compound, system, functional, remark, "molecular adsorption energy, E(surface + molecule) − E(surface) − E(molecule) [eV]"
methylated amorphous SiO2 with 2.8 Si-CH3/nm² and 1.4 OH/nm² (model of SiOCH), "iodoethane adsorbed, 1.45 nm² cell", rev-vdW-DF2//r2SCAN+rVV10, not checked against measurements; one patch of a glass that a learned potential made; the slab may have a lower form, -0.53
clean Ru(0001) surface, "triisobutylaluminium adsorbed, 1.57 nm² cell", RPBE//r2SCAN+rVV10, not checked against measurements, 0.27
"NH2/NH-terminated amorphous Si3N4 (4.3 NH2/nm², 4.3 NH/nm²)", "tetrakis(dimethylamido)molybdenum adsorbed on a full inhibitor layer of acetic acid (bound by AcOH + NH2* → C2H3O2* + NH3; 4.3 per nm²), 1.16 nm² cell", HSE06-D3(BJ)//r2SCAN+rVV10, not checked against measurements; one patch of a glass that a learned potential made; the slab has a lower form, -0.74
bare W(110), "MoCl5 adsorbed on a full inhibitor layer of C6H6 (bound by C6H6 → C6H5* + ½ H2; 2.7 per nm²), 1.48 nm² cell", rev-vdW-DF2//r2SCAN+rVV10, "not checked against measurements; it binds more strongly between the inhibitors; the adsorbed precursor is ionized, so this holds only at about one per cell", -1.44